Computed values

Compound  Symmetry  System  Theory  Result
O7 Sc2 V2  C2/m  (010) surface plane, thickness t = 4.4 Å  DFT (r2SCAN)  specific surface energy 1.53 J/m^2
Co1 In1 Sb1  F-43m  neutral interstitial In (In_{i}), 24-atom supercell, elemental reference states  DFT-PBEsol  energy of formation 2.61 eV
In1 Ni1 O3  R3c  -  hybrid DFT (HSE06)  highest spin moment of any atom 1.207 Bohr magnetons
Ba1 Ge3 Mg4  P4/mmm  neutral Mg-on-Ge antisite (MgGe) (8-fold site), 32-atom supercell  DFT (LDA)  density of states within about 0.4 eV of the Fermi energy 0.232 states/eV per atom